Computed values

silicon, selenium–hydrogen defect pair (Se_Si–H_i), charge 0, spin 1/2, about C3v symmetry, nucleus: Si with 1 H at 1.53 Å and 3 Si at 2.33 Å, 4.59 Å from the atom with the most spin | HSE06 (remark: the cell is far too small for this state) | atomic spin population (Voronoi partitioning): 0.006 electrons | spin-up minus spin-down s occupation in the atom's PAW sphere: 0.003 electrons